Simulation summary

formula & symmetry & theory & remark & enthalpy of formation [eV per atom] & lab value \\
\hline
tetragonal BaN2Ti & P4/nmm & r2SCAN & - & -1.57 & - \\
orthorhombic Al2Ga2P3Sb & Cmm2 & PET-OMAD-S (machine-learned potential) & - & -0.34 & - \\
YSc2AlInN5 & Cm & r²SCAN+D3(BJ) & doubtful: it includes the strain energy of another functional's geometry & -1.49 & - \\
monoclinic K2Li2O4Pt & C2/m & LDA & doubtful: it includes the strain energy of another functional's geometry & -1.60 & - \\
monoclinic CaLiS3Y & C2/m & GAM & doubtful: it includes the strain energy of another functional's geometry & -1.58 & - \\
tetragonal AlMoZn2 & P4/mmm & r²SCAN+SOC & - & -0.11 & - \\
monoclinic Mg3Se3TeZn & Cm & PBEsol & - & -0.96 & - \\
SrCaAl2Si2O8F2 & C2 & r²SCAN+D3(BJ)-ATM & - & -3.45 & - \\
epsilon-NTa & P-62m & r²SCAN+D3(BJ) & - & -1.41 & NTa (phase not stated): formation enthalpy -252.3 kJ/mol, or -1.307 eV/atom (298 K) \\
tetragonal ScZnZr & P4/nmm & SevenNet-l3i5 (machine-learned potential) & - & -0.22 & - \\
orthorhombic Cs2F4Ta & Fmmm & SCAN+rVV10 & - & -2.30 & - \\
cubic BaLaMg4 & F-43m & HSE06 & - & -0.10 & - \\
tetragonal Pt2Sc & I4/mmm & r²SCAN+D3(BJ)+SOC & - & -0.94 & - \\
orthorhombic SiTaZr & Fmmm & PET-OMAD-S (machine-learned potential) & - & -0.73 & - \\
Ni4InAl3 & P4/mmm & PET-OMat-S (machine-learned potential) & - & -0.51 & - \\
trigonal AlSc3Zn2 & P-3m1 & PBEsol & - & -0.41 & - \\
orthorhombic FeO4V & F222 & HSE06 & - & -1.98 & FeO4V (P-1): formation enthalpy -277.72 kcal/mol, or -2.0072 eV/atom (298 K) \\
tetragonal CdNa2O4Ti & I-4 & PBEsol & - & -2.09 & - \\
In3Al2AsN2P2 & Cm & HSE06 & - & -0.31 & - \\
rhombohedral BeBi2Cs4 & R-3m & LAK & doubtful: it includes the strain energy of another functional's geometry & -0.36 & - \\
SrLa2 & I4/mmm & WC & doubtful: it includes the strain energy of another functional's geometry & 0.06 & - \\
hexagonal CTa2V & P63/mmc & r²SCAN+D3(BJ) & - & -0.26 & - \\
CaAuO2 & C2/m & PBEsol & - & -1.63 & - \\
BaPtZn & P-6m2 & LDA & - & -0.63 & - \\
triclinic Au2CdGeS2Se2 & P1 & HSE06 & - & -0.34 & - \\
trigonal Al2LaNi2Sc & P-3m1 & r2SCAN & - & -0.52 & - \\
hexagonal Al2O4Pb & P6322 & r2SCAN & - & -2.64 & - \\
ScPd5Si & P4/mmm & rSCAN & doubtful: it includes the strain energy of another functional's geometry & -0.84 & - \\
defect chalcopyrite HgAl2Se4 & I-4 & r2SCAN & doubtful: it includes the strain energy of another functional's geometry & -0.83 & - \\
triclinic AlCu2InS3Se & P1 & LDA & doubtful: it includes the strain energy of another functional's geometry & -0.69 & - \\
orthorhombic O2S & Aea2 & HSE06+D3(BJ) & - & -1.06 & - \\
tetragonal BaMnSb & P4/nmm & PBEsol & not the ground state & -0.37 & - \\